DFT results

amorphous Ga-Zn oxide (Ga:Zn = 1:5), Zn atom (bonded to 3 O and 1 H; to 3 O without the defect; 1.73 Å from the defect) at an O vacancy holding one H (charge -1; as H on metal; the missing O was bonded to 4 Zn; nearest metals Zn at 1.6 Å, Zn at 1.7 Å, Zn at 1.7 Å, Zn at 2.2 Å and Zn at 3.5 Å) by HSE06 on r2SCAN geometries (remark: such values missed their lab check; a learned potential made the glass; metals trap two of the electrons, and in HSE06 such forms are almost never as stable as charge +1) => zinc-67 quadrupolar coupling C_Q -18.0 MHz
cubic molybdenum [Im-3m, No. 229], random substitution of molybdenum by chromium, 25.0 per 100 host sites, ferromagnetic initial configuration, static lattice, directionally averaged, two-current model by LDA + Kubo-Greenwood on PBEsol geometries (remark: spin mixing could raise it; functionals differ widely on it; from only two cells) => ρ_res 3.5 μΩ cm, residual electrical resistivity normalized by defect concentration 0.14 μΩ cm per % of sites
alpha-Al2O3 [R-3c], Hf on Al's site next to a vacancy of O, charge 0, spin 1/2, about C1 symmetry, nucleus: Al with 5 O at 1.88 to 2.02 Å, 2.91 Å from the atom with the most spin by PBEsol on HSE06 geometries => ²⁷Al quadrupolar coupling constant -5.75 MHz, net spin within the atom's Voronoi cell 0.105 electrons
the reactant complex of the gas-phase ligand exchange ZrH3Cl + BH3 → ZrH4 + BH2Cl, singlet by ωB97X-D3(BJ) => B-Cl bond distance (bond that forms during the reaction) 4.00 angstrom, Mayer bond order for the boron–chlorine bond established in the course of the reaction 0.00
hexagonal aluminium nitride [P63mc, No. 186], cleavage along a (10-10) plane doped with Bi at N sites, wurtzite phase, Bi areal density 1.62 nm⁻² (1 per 4 in-plane primitive cells), neutral supercell, cleavage plane between atomic layers separated by 1.79 Å, mixed Al/N termination on each side, Bi in the uncleaved crystal by r²SCAN => Bi Bader charge -2.05 e, minimum Bi-Al distance 2.401 angstrom, expansion perpendicular to the sheet 0.23 angstrom
the reaction Si2H6* → SiH3SiH2* + H* on Si-terminated Mo3Si(110) precovered with 5.9 I per nm², 1.35 nm² cell by rev-vdW-DF2 (remark: not checked against measurements; it may split as it lands) => reaction energy at infinite separation of the adsorbed species 0.11 eV
MgZnSe2 [P-4m2], Cl on Se's site, an ordered alloy, in the growth that favours it most, with chemical potentials relative to the elements of -2.7 eV for Cl and -1.66 eV for Se by r2SCAN+rVV10 with HSE06 band edges (remark: not checked against measurements) => formation energy (charge +1, Fermi level at VBM) -1.02 eV, formation energy (charge -1, Fermi level at VBM) 5.04 eV, defect formation energy at mid-gap 0.45 eV
zinc monoxide, N_{O}-Si_{Zn} pair, charge +1, Cs symmetry, local vibrational mode: the 7th highest of 10, in a phonon gap by r²SCAN => KE(O)/KE(mode) for O at 1.69 Å from defect Si (higher ratio of 2 such atoms) 0.40, fractional contribution to the mode's kinetic energy from the smaller contributor of 2 oxygen atoms 1.69 Å from the defect's silicon 0.28, fractional contribution of the defect's nitrogen atom to the kinetic energy of the mode 0.07, fractional contribution of the defect's silicon atom to the kinetic energy of the mode 0.05, fraction of the mode's kinetic energy on a Zn atom 1.98 Å from the defect's N atom 0.02